Computed values

- SnBaLi$_{2}$S$_{4}$ (space group I-42m): r2SCAN+rVV10 total magnetic moment per atom 0.0 μB per atom
- Sn2WO5 (space group C2/m): r2SCAN+rVV10 total magnetic moment per atom 0.0 μB per atom
- CaGe (space group Pnma): r2SCAN meta-GGA total magnetic moment per atom 0.0 μB per atom
- Ca$_{2}$PCl (space group R-3m): r2SCAN+rVV10 total magnetic moment per atom 0.0 μB per atom
- BaTeO3 (space group P21/m): vdW-DF3-opt2 total magnetic moment per atom 0.0 μB per atom
- Ac$_{2}$SbO$_{2}$ (space group Cmce): r2SCAN meta-GGA total magnetic moment per atom 0.0 μB per atom
- As$_{2}$O$_{3}$ (space group I-43d): r2SCAN meta-GGA total magnetic moment per atom 0.0 μB per atom
- Hg2SCl2 (space group I-42d): r2SCAN meta-GGA total magnetic moment per atom 0.0 μB per atom
- Cs3Ta6Sn2Sb8 (space group R-3m): r2SCAN+rVV10 total magnetic moment per atom 0.0 μB per atom
- GaSbO$_{4}$ (space group Cmmm): optB86b-vdW total magnetic moment per atom 0.0 μB per atom
- NO$_{6}$Cl (space group C2/c): r2SCAN meta-GGA total magnetic moment per atom 0.0 μB per atom
- NaPt3P (space group P4/nmm): r2SCAN meta-GGA total magnetic moment per atom 0.0 μB per atom
- BaSi$_{2}$O$_{5}$ (space group Pmn2$_{1}$): r2SCAN meta-GGA total magnetic moment per atom 0.0 μB per atom
- Mg$_{2}$LiF$_{5}$ (space group Pmn2$_{1}$): r2SCAN meta-GGA total magnetic moment per atom 0.0 μB per atom
- Ti$_{2}$PbBaO$_{6}$ (space group Amm2): r2SCAN+rVV10 total magnetic moment per atom 0.0 μB per atom
- BaNH (space group I4mm): r2SCAN+rVV10 total magnetic moment per atom 0.0 μB per atom
- KNO$_{2}$ (space group Imm2): r2SCAN meta-GGA total magnetic moment per atom 0.0 μB per atom
- SrPrAl4 (space group F-43m): BEEF-vdW (remark: 4f moments left out) total magnetic moment per atom 0.0 μB per atom
- LuMg3 (space group P4/nmm): r2SCAN meta-GGA (remark: the magnetic order is undecided) total magnetic moment per atom 0.1 μB per atom
- AlCrGe (space group Fdd2): r2SCAN meta-GGA total magnetic moment per atom 0.0 μB per atom [lab value: AlCrGe (TiSi2 type, Fddd): saturation moment per atom = 0.137 μB (5 K, spontaneous moment)]
- NiLiN (space group Pmma): r2SCAN+rVV10 total magnetic moment per atom 0.0 μB per atom
- SnAg$_{2}$BaS$_{4}$ (space group I222): r2SCAN+rVV10 total magnetic moment per atom 0.0 μB per atom
- Mn4Cu3As4 (space group Pm): r2SCAN meta-GGA total magnetic moment per atom 0.0 μB per atom
- Au$_{2}$BaGe$_{2}$ (space group I4/mmm): GGA-PBE total magnetic moment per atom 0.0 μB per atom
- Th2Rh2Pb (space group Cmmm): r2SCAN meta-GGA total magnetic moment per atom 0.0 μB per atom
- AuLiO$_{2}$ (space group I4$_{1}$22): r2SCAN+rVV10 total magnetic moment per atom 0.0 μB per atom
- ThBeAsN (space group P4/nmm): HSE06+D3 total magnetic moment per atom 0.0 μB per atom
- Rb2NbVO6 (space group Pmc21): r2SCAN meta-GGA total magnetic moment per atom 0.0 μB per atom
- Ru$_{3}$Ta$_{6}$La (space group P4/mmm): r2SCAN meta-GGA (remark: the magnetic order is undecided) total magnetic moment per atom 0.1 μB per atom
- InLaF$_{6}$ (space group P2$_{1}$/m): r2SCAN+rVV10 total magnetic moment per atom 0.0 μB per atom
- In$_{3}$La$_{7}$Ca$_{2}$N$_{3}$ (space group Cmmm): GGA-PBE total magnetic moment per atom 0.0 μB per atom
- BiTlF$_{8}$ (space group P1): r2SCAN+rVV10 total magnetic moment per atom 0.0 μB per atom